amorphous InGaZnO4 quenched at 3 K/ps, 24 Ga atoms, quenched, defect-free, sample ID 5; r2SCAN (remark: not checked against measurements; a learned potential made the glass); standard deviation of the initial-state Ga 1s core-level shift across atoms 0.24 eV; initial-state min(EB) − ⟨EB⟩ for Ga 1s -0.56 eV; maximum initial-state Ga 1s CLS (site BE minus the atoms' mean BE) 0.52 eV